WSe2(0001) [P6_3/mmc] with a Tm(10-10) [P6_3/mmc] overlayer / r2SCAN+rVV10 / minimum atom–atom distance between film and substrate 2.69 angstrom / interface dipole -0.75 eV
P213 PdGa(100) on Cmc21 K2S3(100) / r2SCAN+rVV10 / minimum atom–atom distance between film and substrate 2.27 angstrom / interface dipole 0.23 eV